MgGa2S4 (magnesium gallium sulfide) (C2/c)
functional: HSE06
theoretical energy band gap: 3.21 eV